| Formula | Symmetry | Theory | Remark | Result |
|---|---|---|---|---|
| MgZnIn₄O₈ | R3m, rhombohedral | MACE-MPA-0 (machine-learned potential) | - | c44 46.75 GPa; Poisson's ratio (Voigt–Reuss–Hill average) 0.324 |
| WRh₂ | I4₁/amd, tetragonal | PET-MAD-S 1.6 (machine-learned potential) | - | c44 171.6 GPa; Poisson's ratio (Voigt–Reuss–Hill average) 0.282; longitudinal wave velocity of the polycrystalline aggregate 5.385 km s⁻¹; polycrystalline transverse sound velocity 2.967 km s⁻¹; Debye temperature from elastic constants 405.8 K |
| CaRh₃Ge₂ | P6/mmm, hexagonal | r²SCAN | - | c44 83.97 GPa; Poisson's ratio (Voigt–Reuss–Hill average) 0.271; longitudinal wave velocity of the polycrystalline aggregate 5.693 km s⁻¹; polycrystalline transverse sound velocity 3.193 km s⁻¹; Debye temperature from elastic constants 411.2 K |
| SrLa₂ | P-3m1, trigonal | SevenNet-0 (machine-learned potential) | - | c44 3.65 GPa; Poisson's ratio (Voigt–Reuss–Hill average) 0.392; longitudinal wave velocity of the polycrystalline aggregate 2.417 km s⁻¹; polycrystalline transverse sound velocity 1.019 km s⁻¹; Debye temperature from elastic constants 98.36 K |
| ZrCuAl | P-62m, hexagonal | EAM (force field) | doubtful: it relaxed to a cell whose proportions differ from the given one's by over 8% | c44 48.20 GPa; Poisson's ratio (Voigt–Reuss–Hill average) 0.373; longitudinal wave velocity of the polycrystalline aggregate 5.144 km s⁻¹; polycrystalline transverse sound velocity 2.315 km s⁻¹; Debye temperature from elastic constants 305.5 K |
| Fe4Co3Ni9 | P-4m2 | PET-OMat-S (machine-learned potential) | - | c44 136.8 GPa; Poisson's ratio (Voigt–Reuss–Hill average) 0.267 |
| Li₂TiTeO₆ | R3, rhombohedral | MACE-MPA-0 (machine-learned potential) | - | c44 9.69 GPa; max. Γ phonon freq. (computed cell) 656.4 cm^-1; Poisson's ratio (Voigt–Reuss–Hill average) 0.334 |
| KNa₂Au₃P₂ | R-3m, rhombohedral | SevenNet-0+D3(BJ) (machine-learned potential) | - | c44 12.37 GPa; Poisson's ratio (Voigt–Reuss–Hill average) 0.359; longitudinal wave velocity of the polycrystalline aggregate 2.718 km s⁻¹; polycrystalline transverse sound velocity 1.274 km s⁻¹; Debye temperature from elastic constants 151.5 K |
| Al₂Se₂Te | I4₁md, tetragonal | GGA-PBEsol | - | c44 18.35 GPa; Poisson's ratio (Voigt–Reuss–Hill average) 0.216; longitudinal wave velocity of the polycrystalline aggregate 3.382 km s⁻¹; polycrystalline transverse sound velocity 2.035 km s⁻¹; Debye temperature from elastic constants 220.8 K |
| CsSrSbBr₆ | P312, trigonal | PET-MAD-S 1.6 (machine-learned potential) | - | c44 5.40 GPa; Poisson's ratio (Voigt–Reuss–Hill average) 0.369; longitudinal wave velocity of the polycrystalline aggregate 2.139 km s⁻¹; polycrystalline transverse sound velocity 0.974 km s⁻¹; Debye temperature from elastic constants 92.05 K |
| Hf₂CrSi₂ | P4/mbm, tetragonal | SevenNet-0 (machine-learned potential) | doubtful: the cell is unstable against strain in DFT | c44 77.13 GPa; Poisson's ratio (Voigt–Reuss–Hill average) 0.342; longitudinal wave velocity of the polycrystalline aggregate 4.910 km s⁻¹; polycrystalline transverse sound velocity 2.405 km s⁻¹; Debye temperature from elastic constants 318.4 K |
| NbVAl₂ | P4/mmm, tetragonal | MACE-MPA-0 (machine-learned potential) | doubtful: the cell is unstable against strain in DFT | c44 96.02 GPa; Poisson's ratio (Voigt–Reuss–Hill average) 0.359 |
| LiBaBiI₆ | P312, trigonal | r²SCAN | - | c44 8.47 GPa; max. Γ phonon freq. (computed cell) 188.0 cm^-1; Poisson's ratio (Voigt–Reuss–Hill average) 0.336; longitudinal wave velocity of the polycrystalline aggregate 2.353 km s⁻¹; polycrystalline transverse sound velocity 1.171 km s⁻¹; Debye temperature from elastic constants 110.5 K |
| Cd5Zn2Se7 | R3m | MACE-MPA-0 (machine-learned potential) | - | c44 12.42 GPa; Poisson's ratio (Voigt–Reuss–Hill average) 0.346 |
| Mg₂Zr₂Zn | I4/mmm, tetragonal | PET-OMat-S (machine-learned potential) | - | c44 53.90 GPa; Poisson's ratio (Voigt–Reuss–Hill average) 0.312; longitudinal wave velocity of the polycrystalline aggregate 4.611 km s⁻¹; polycrystalline transverse sound velocity 2.408 km s⁻¹; Debye temperature from elastic constants 291.3 K |
| HfTi₂Ge₂ | P4/mbm, tetragonal | PET-OMAD-S (machine-learned potential) | - | c44 84.14 GPa; Poisson's ratio (Voigt–Reuss–Hill average) 0.234; longitudinal wave velocity of the polycrystalline aggregate 5.290 km s⁻¹; polycrystalline transverse sound velocity 3.117 km s⁻¹; Debye temperature from elastic constants 404.2 K |
| LiAgHgBr₄ | I-4, tetragonal | HSE | - | c44 6.58 GPa; mixing energy relative to Li₂HgBr₄ and Ag₂HgBr₄ in the I-4 structure -0.217 meV/atom; Poisson's ratio (Voigt–Reuss–Hill average) 0.311; longitudinal wave velocity of the polycrystalline aggregate 1.904 km s⁻¹; polycrystalline transverse sound velocity 0.998 km s⁻¹; Debye temperature from elastic constants 104.6 K |
| KHBr₂ | I4/mcm, tetragonal | r²SCAN | - | c44 5.74 GPa; Poisson's ratio (Voigt–Reuss–Hill average) 0.264; longitudinal wave velocity of the polycrystalline aggregate 2.857 km s⁻¹; polycrystalline transverse sound velocity 1.619 km s⁻¹; Debye temperature from elastic constants 177.2 K |
| Y₂SiS | I4₁/amd, tetragonal | PET-OMAD-S (machine-learned potential) | - | c44 32.43 GPa; Poisson's ratio (Voigt–Reuss–Hill average) 0.233; longitudinal wave velocity of the polycrystalline aggregate 5.682 km s⁻¹; polycrystalline transverse sound velocity 3.353 km s⁻¹; Debye temperature from elastic constants 393.0 K |
| Mg₃Rh₃In | R-3m, rhombohedral | MACE-MPA-0 (machine-learned potential) | - | c44 48.46 GPa; Poisson's ratio (Voigt–Reuss–Hill average) 0.263 |
| KHI₂ | I4/mcm, tetragonal | PBEsol0 | - | c44 4.08 GPa; Poisson's ratio (Voigt–Reuss–Hill average) 0.271; longitudinal wave velocity of the polycrystalline aggregate 2.278 km s⁻¹; polycrystalline transverse sound velocity 1.277 km s⁻¹; Debye temperature from elastic constants 131.2 K |
| Sc₄Ru₃Si | P4/mmm, tetragonal | SevenNet-l3i5 (machine-learned potential) | - | c44 29.85 GPa; Poisson's ratio (Voigt–Reuss–Hill average) 0.387; longitudinal wave velocity of the polycrystalline aggregate 5.228 km s⁻¹; polycrystalline transverse sound velocity 2.245 km s⁻¹; Debye temperature from elastic constants 295.0 K |
| Ta3NbZn12 | P-6m2 | SevenNet-l3i5 (machine-learned potential) | - | c44 18.38 GPa; max. Γ phonon freq. (computed cell) 213.1 cm^-1; mixing energy relative to TaZn₃ and NbZn₃ in the P-6m2 structure -0.990 meV/atom; Poisson's ratio (Voigt–Reuss–Hill average) 0.437 |
| BaCuBi | I4₁md, tetragonal | MACE-MPA-0 (machine-learned potential) | - | c44 20.55 GPa; Poisson's ratio (Voigt–Reuss–Hill average) 0.250; longitudinal wave velocity of the polycrystalline aggregate 2.896 km s⁻¹; polycrystalline transverse sound velocity 1.673 km s⁻¹; Debye temperature from elastic constants 175.0 K |
| NaRhS2 | P-3m1 | PET-OMat-S (machine-learned potential) | - | c44 24.79 GPa; Poisson's ratio (Voigt–Reuss–Hill average) 0.283; longitudinal wave velocity of the polycrystalline aggregate 5.121 km s⁻¹; polycrystalline transverse sound velocity 2.817 km s⁻¹; Debye temperature from elastic constants 355.4 K |
| AuAg₄ | R-3m, rhombohedral | PET-OMAD-S (machine-learned potential) | - | c44 34.44 GPa; Poisson's ratio (Voigt–Reuss–Hill average) 0.357; longitudinal wave velocity of the polycrystalline aggregate 3.741 km s⁻¹; polycrystalline transverse sound velocity 1.765 km s⁻¹; Debye temperature from elastic constants 231.6 K |
| Rh₄Co | R-3m, rhombohedral | MACE-MPA-0 (machine-learned potential) | - | c44 120.2 GPa; Poisson's ratio (Voigt–Reuss–Hill average) 0.280; longitudinal wave velocity of the polycrystalline aggregate 6.252 km s⁻¹; polycrystalline transverse sound velocity 3.457 km s⁻¹; Debye temperature from elastic constants 478.7 K |
| cobalt(II) fluorosulfate | P-3, trigonal | rVV10 | - | c44 16.29 GPa; max. atomic spin moment m_s 2.612 μ_B; Poisson's ratio (Voigt–Reuss–Hill average) 0.215 |
| Fe₃SnGe | R-3m, rhombohedral | PET-OMat-S (machine-learned potential) | - | c44 48.53 GPa; Poisson's ratio (Voigt–Reuss–Hill average) 0.280; longitudinal wave velocity of the polycrystalline aggregate 4.765 km s⁻¹; polycrystalline transverse sound velocity 2.633 km s⁻¹; Debye temperature from elastic constants 353.5 K |
| Zr₃Ta₂AlC₂ | P3m1, trigonal | SevenNet-0 (machine-learned potential) | - | c44 40.79 GPa; Poisson's ratio (Voigt–Reuss–Hill average) 0.338; longitudinal wave velocity of the polycrystalline aggregate 4.814 km s⁻¹; polycrystalline transverse sound velocity 2.380 km s⁻¹; Debye temperature from elastic constants 309.2 K |
| WPd2 | I4/mmm | EAM (force field) | - | c44 50.28 GPa; Poisson's ratio (Voigt–Reuss–Hill average) 0.409 |
| Ir₂CoZn | I-4m2, tetragonal | PET-OMat-S (machine-learned potential) | - | c44 134.1 GPa; Poisson's ratio (Voigt–Reuss–Hill average) 0.312; longitudinal wave velocity of the polycrystalline aggregate 4.820 km s⁻¹; polycrystalline transverse sound velocity 2.519 km s⁻¹; Debye temperature from elastic constants 354.3 K |